First-principles data

According to HSE, SnZn8Cu4 (C2/m) has a near-Fermi-level density of states (DOS, window half-width ≈ 0.4 eV) of 0.250 states/eV per atom.
At the HSE level, BiPd12Y3 (P4/mmm) shows a near-Fermi-level density of states (DOS, window half-width ≈ 0.4 eV) of 0.231 states/eV per atom.
According to r2SCAN+D4, Cd at the Ga position (Cd_{Ga}) (4-fold site) in Ga3S4 (I41/amd) (sublattice concentration 1/12) (remark: doubtful: it includes the strain energy of another functional's geometry) has a substitution energy E_sub of -0.67 eV.
According to r²SCAN, MoTi5Si4 (P4/m) has a V/N of 14.9 Å3/atom.
According to HISS+SOC, a (10-10)-oriented film of Sn3NiRu2Sc3 (ca. 13 Å thick, in the ordered crystal's own setting, outermost Sc sites occupied by Lu) has a near-Fermi-level density of states (DOS, window half-width ≈ 0.2 eV) of 0.608 states/eV per atom.
According to r2SCAN+rVV10, neutral Cu on the Hf site (Cu_{Hf}) in CuFeHf2 (Fm-3m) (32-atom simulation cell) has a near-Fermi-level density of states (DOS, window half-width ≈ 0.4 eV) of 0.698 states/eV per atom, a near-E_F spin polarization of -11.10 %, a total magnetization of the cell of 3.943 μ_B and a maximum atom-resolved spin moment of 1.672 μ_B.
At the GGA-PBEsol level, a (001)-oriented Pd4Ti3 surface (I4/mmm) (film thickness 10.2 Å) shows an E_surf of 2.34 J m-2.
According to GGA-PBEsol, As at the N position (As_{N}) (site 2 of 3) in Ga3In2N5 (I-4m2) (sublattice concentration 1/25) has a substitution energy E_sub of 1.95 eV.
At the SevenNet-l3i5+D3(BJ) (machine-learned potential) level, an ultrathin sheet of scandium oxybromide (Pmmn) (layer count 1) shows a cleaving energy of 0.22 J m-2.
According to DSH, Bi substituting for S (next to 3 Cd and 1 Mg) in Mg2Cd3HgS6 (Cm) (1 in 18) has a total magnetization of the cell of 1 μ_B and a maximum atom-resolved spin moment of 0.315 μ_B.
According to HSE, BeZn3S2Te2 (Pm) has a calculated E_g of 1.59 eV.
According to r²SCAN, a (010)-oriented Cd2SeTe surface (Cm) (film thickness 4.5 Å) has an electron affinity (EA) of 3.38 eV.